Q: What does rev-vdW-DF2 give for atomic H adsorbed on Al-terminated θ-CuAl2(001) precovered with 2.2 dmap per nm² (1.83 nm² cell, dmap: 1-dimethylamino-2-propoxide) (remark: the surface itself rearranges)?
A: The minimum bond length from adsorbed-species hydrogen to surface aluminum is 1.64 angstrom.